First-principles data

wurtzite AlN (space group P63mc), Ni on Al's site, in its lowest form at each charge by DD-r2SCAN (remark: not checked against measurements) -> (-2/-1) thermodynamic transition level above the valence band edge 5.68 eV, pressure coefficient of ε(-1/-2) − E_V 12 meV/GPa, rate of change with pressure of E_C − E_T for the (-1/-2) level 32 meV/GPa
pristine (0001) face of the α polymorph of Al2O3, ordered monolayer of the sulfonic acid C8H18O3S (R-SO3H → RSO3* + H*, R = octyl, H* on a surface anion), 3.41 molecules per nm², 2 per cell by rev-vdW-DF2 (remark: this kind of calculation missed its lab check; such changes were mostly too negative) -> Φ_coated − Φ_uncoated (step in E_vac at zero band bending) -0.03 eV
clean Mo(110) single-crystal surface, ordered monolayer of the phosphonic acid C12H11O3P (R-PO(OH)2 → RPO3H* + ½ H2, R = biphenyl-4-yl), 3.58 molecules per nm², 1 per cell by rev-vdW-DF2 (remark: this kind of calculation missed its lab check; such changes were mostly too negative) -> work function difference (coated minus uncoated) -1.86 eV
amorphous In-Ga-Zn oxide (In:Ga:Zn = 5:1:3), O atom (bonded to 1 In, 1 Ga and 1 Zn; 3.92 Å from the defect) at interstitial H (charge +1; as a hydroxyl; nearest metals Ga at 2.4 Å, Zn at 2.5 Å, Zn at 2.6 Å, Zn at 3.1 Å and Ga at 3.2 Å) by r2SCAN (remark: such values missed their lab check; a learned potential made the glass; includes a lasting rearrangement of the glass) -> nuclear quadrupole coupling constant C_Q of ¹⁷O 4.86 MHz, asymmetry parameter η of the electric field gradient tensor 0.23
amorphous In-Ga-Zn oxide (In:Ga:Zn = 1:2:1), Ga atom (bonded to 5 O; 3.10 Å from the defect) at interstitial H (charge -1; as H on metal; nearest metals Ga at 1.5 Å, Ga at 2.7 Å, In at 2.8 Å, Ga at 3.0 Å and Ga at 3.0 Å) by r2SCAN (remark: not checked against measurements; a learned potential made the glass; usually not the lowest form at this charge; includes a lasting rearrangement of the glass; without the cell's charged background, about 0.2 eV higher per unit of positive charge; with the core hole its sign may differ) -> initial-state contribution to the Ga 1s binding energy shift from the average over Ga atoms in the defect-free film -0.13 eV, Ga 1s binding energy shift without final-state effects, relative to the same atom in the absence of the defect -0.19 eV
a-InGaZnO4 (cooling rate 270 K/ps), O atom (neighbours In at 2.09 Å (which has 3 O), In at 2.09 Å (6 O), In at 2.12 Å (6 O); 2.88 Å from the defect) at an O vacancy holding one H (charge 0; as H on metal; the missing O was bonded to 1 In, 1 Ga and 2 Zn; nearest metals Ga at 1.9 Å, Zn at 2.4 Å, Zn at 2.5 Å, In at 2.9 Å and Ga at 3.4 Å) by LAK on r2SCAN geometries (remark: not checked against measurements; a learned potential made the glass; this form is never the stable one in HSE06) -> Fermi contact coupling A_iso of ¹⁷O -50.5 MHz, smallest-magnitude ¹⁷O A-tensor principal component -40.1 MHz, ¹⁷O hyperfine tensor eigenvalue of second-largest magnitude -40.6 MHz, ¹⁷O HFC tensor principal value of greatest magnitude -70.7 MHz
H-terminated Si(001)-(2×1) with rebonded SB steps, reaction Si2H6(g) + H* → SiH3* + SiH4(g) (exchange with a surface group; the molecule's Si atom gives one of its own H atoms to the leaving group, and takes the surface's) at a surface Si atom that is rebonded to a step, 4.73 nm² cell by HSE06-D3(BJ)//r2SCAN+rVV10 (remark: not checked against measurements) -> E_a from the adsorbed state 1.88 eV, transition-state energy relative to the separated reactants 1.31 eV, ΔE‡_rev (adsorbed products) 1.98 eV, overall activation energy, largest rise from any state to a later one, with desorption included 1.88 eV
conversion of the ring species cyclo[C(CHC)CH(O)CHCCHCH]* to cyclo[C(CHC)CH(O)CHCCCH]* with release of H* onto Ru(10-11) by r2SCAN+rVV10//rev-vdW-DF2 (remark: not checked against measurements) -> surface reaction energy ΔE, each adsorbate in its own cell -0.04 eV